tetragonal K3NaCu4Mo4N8 (space group I-4m2, no. 119), 6 GPa / DFT (LDA) / D(E) averaged from about 0.4 eV below to about 0.4 eV above E_F: 0.530 states/eV per atom
monoclinic WReS4 (space group Pm, no. 6) / PBE+rVV10L / D(E) averaged from about 0.4 eV below to about 0.4 eV above E_F: 0.299 states/eV per atom